Computed values

* amorphous InGaZnO_x (In/Ga/Zn molar ratio 2/3/1), In atom (neighbours O at 2.08, 2.17, 2.19, 2.27 and 2.47 Å; nearest metal Ga at 2.97 Å; 1.94 Å from the defect) at an O vacancy with one H 2.3 Å away (charge 0; as H on metal; the missing O was bonded to 2 In and 1 Ga; the metals nearest to the vacant site are Ga at 1.6 Å, In at 1.9 Å, In at 3.3 Å, In at 3.4 Å and Ga at 3.6 Å): LAK on r2SCAN geometries (remark: not checked against measurements; a learned potential made the glass; the isotropic part lacks core polarization; this form is never the stable one in HSE06) ¹¹⁵In isotropic hyperfine coupling constant 1852 MHz, smallest-magnitude principal value of the ¹¹⁵In hyperfine tensor 1775 MHz, ¹¹⁵In hyperfine interaction along the principal axis of second-strongest coupling 1777 MHz, ¹¹⁵In HFCC (largest-magnitude principal component) 2003 MHz
* OsAl [No. 221], unsupported 2.33-nm-thick nanosheet with (110) faces, made, 11-layer slab at 300 K, current in the [001] direction: r²SCAN (remark: not checked against measurements) ballistic Landauer conductance per unit width at μ − E_F = -0.2 eV 35.7 G₀/nm, ballistic Landauer conductance per unit width at μ − E_F = -0.1 eV 35.1 G₀/nm, ballistic Landauer conductance per unit width at μ − E_F = +0.1 eV 33.1 G₀/nm, ballistic Landauer conductance per unit width at μ − E_F = +0.2 eV 31.0 G₀/nm
* a 4-atom Mg cluster on TiN(111), with a full layer of O in the places of the next N, unreacted with the surface: r2SCAN+rVV10 (remark: this method missed its lab check; an idealized termination) total energy difference, heaped or upright configuration minus flat-lying configuration 1.15 eV
* AlMe2(OiPr) adsorbed on chlorinated monoclinic HfO2(-111), with 2.3 terminal Cl and 6.9 bridging Cl per nm², molecular adsorption, coverage 0.76 nm⁻²: r2SCAN+rVV10 (remark: not checked against measurements; counts from the monomer, though the vapour can be largely dimers) adsorption energy, defined as E(adsorbate/surface) − E(surface) − E(free adsorbate) -0.85 eV
* gaseous NbCl5(NHMe2), name: pentachloro(dimethylamine)niobium: binary-encounter-Bethe (BEB) theory on G0W0 levels//ωB97X-D3(BJ) (remark: not checked against measurements) k_ion (Maxwellian electrons, k_BT = 2 eV) 6.1e-16 m³/s, k_ion (Maxwellian electrons, k_BT = 3 eV) 5.8e-15 m³/s, k_ion (Maxwellian electrons, k_BT = 5 eV) 4.1e-14 m³/s, k_ion (Maxwellian electrons, k_BT = 10 eV) 2.2e-13 m³/s
* aqueous-phase hydrolysis of the In-N linkage by water in the InCl2(H2O)-NHIn(OH)2(H2O) cluster representing InN, pure-water hydrolysis, 3 explicit water molecules added: r2SCAN-D4/SMD//B3LYP-D4 (remark: this method missed its lab check; includes the metal's uptake of water; the metal may hold too few waters; forms with a further bridge, which can be much lower, were left out) Gibbs energy change ΔG for forming the prereaction complex from the separated reactants at 25 °C -42.7 kJ mol⁻¹, Gibbs energy of the transition state relative to the separated reactants (In-N breaks and 2 H transfers, 25 °C) 16.8 kJ/mol, Gibbs energy ΔG of the post-reactive complex relative to the reactants at infinite separation (25 °C) -65.4 kJ mol⁻¹
* amorphous InGaZnO_x (In/Ga/Zn molar ratio 1/1/4), O atom (bonded to 4 Zn; 3.45 Å from the defect) at an O vacancy (charge 0; the missing O was bonded to 1 Ga and 2 Zn; nearest metals Ga at 1.5 Å, Zn at 1.7 Å, Zn at 2.2 Å, Zn at 3.1 Å and Zn at 3.2 Å): r²SCAN (remark: not checked against measurements; a learned potential made the glass; with the core hole its sign may differ) O 1s XPS binding energy shift (initial-state approximation) referenced to the mean of all O sites in the defect-free film -0.02 eV, initial-state O 1s core-level binding energy shift relative to the same atom in the defect-free structure -0.10 eV
* amorphous InGaZnO_x (In/Ga/Zn molar ratio 1/3/6), Zn atom (bonded to 4 O; 3.34 Å from the defect) at an O vacancy (charge +2; the missing O was bonded to 1 Ga and 2 Zn; nearest metals Zn at 2.3 Å, Zn at 2.4 Å, Zn at 2.9 Å, Ga at 3.0 Å and Ga at 3.1 Å): HSE06 on r2SCAN geometries (remark: such values missed their lab check; a learned potential made the glass; includes a lasting rearrangement of the glass; the sign means little, as η is near 1) ⁶⁷Zn NMR quadrupolar coupling parameter C_Q -10.6 MHz
* splitting of chemisorbed AlFI2 into adsorbed AlI2 and a fluorine adatom on Al-terminated NiAl(100): harmonic transition-state theory on optB88-vdW//rev-vdW-DF2 (remark: the same calculation in rev-vdW-DF2 missed its lab check on barriers) 200 °C forward rate constant, log10(k/s⁻¹) 8.1, 300 °C forward rate constant, log10(k/s⁻¹) 8.9, 400 °C forward rate constant, log10(k/s⁻¹) 9.4, log10 γ at 300 °C, γ = reaction probability per gas-surface collision 0.0
* HfZrO4 [No. 7], La_{Hf} center, polar orthorhombic phase, Hf and Zr in alternate (001) planes, charge +1, spin 1, about C1 symmetry, nucleus: Zr with 7 O at 2.03 to 2.28 Å, 8.3 Å from the atom with the most spin: r2SCAN on HSE06 geometries (remark: a lower, rearranged state exists; the defect's images may have set the spin's place; the isotropic part lacks core polarization; in a test radical the isotropic part was over 25% off the all-electron value) Zr-91 spin-dipolar hyperfine constant A_dip (A∥ = A_iso + 2A_dip) -2.89 MHz
* the reaction Hf(CH3)2Cp2* → Hf(CH3)Cp2* + CH3* on Hf/N-terminated HfN(100): optB88-vdW//rev-vdW-DF2 (remark: the same calculation in rev-vdW-DF2 missed its lab check) E_TS relative to the gas-phase reactant -0.57 eV
* the reaction Ir(hfac)(CO)2* → Ir(CO)2* + hfac* on Ir(211) precovered with 7.7 NH per nm², 1.82 nm² cell, hfac: hexafluoroacetylacetonate: rev-vdW-DF2 (remark: this method missed its lab check on clean surfaces' barriers; an adsorbed state may be short-lived; it may split as it lands; the barrier may be far too high, as the path may not begin at the reactant's lowest pose; DFT didn't follow the whole path) activation barrier relative to the adsorbed reactant 0.73 eV
* Ti2N [No. 136], vacancy-assisted Ir migration, Ti-site substitutional–vacancy pair, vacancy also on the Ti site: r²SCAN (remark: not checked against measurements; activation energies built on it missed their lab check) E_m in the (001) plane 2.33 eV, upper bound on the migration barrier for three-dimensional diffusion 2.36 eV, highest saddle-point energy for solute jumps, relative to the most stable solute–vacancy pair 2.18 eV
* InN, Ag_{i} center, atoms exchanged with reservoirs of the pure elements: rev-vdW-DF2 with HSE06 band edges (remark: an unsure finite-size correction; a lower state may be missing; not checked against measurements) formation energy with the Fermi level at midgap 2.72 eV, lowest-formation-energy charge state at midgap 1 e
* β-Si3N4(10-10) with 4.5 NH2 and 4.5 NH per nm², band of the Si-N stretch of NH2 bonded to Si (2 modes per cell) at the reacting site after the step N-H* + Hf(NMe2)4 → N-Hf(NMe2)3* + HNMe2, 1.3 nm² cell: r2SCAN+rVV10 (remark: the product may have lower forms) avg. bond length (stretching bonds) 1.733 angstrom, axial component of the bond's Cartesian interatomic force constant 19.4 eV/Å², weight of the assigned motion in the band 79 %
* bare (-111) surface of monoclinic ZrO2, surface Zr atom (bonded to 6 O, and to F of the adsorbate; 0.8 Å below the adsorbate-free surface's top heavy atom) beside intact adsorbed HF, adsorbate coverage of 0.75 per nm²: r2SCAN+rVV10 (remark: at best metastable, as a reacted form is lower) smallest bond length d(Zr–O) 1.98 angstrom, maximum bond distance r_max(Zr–O) 2.31 angstrom, substrate–adsorbate bond distance d(Zr–F) 2.45 angstrom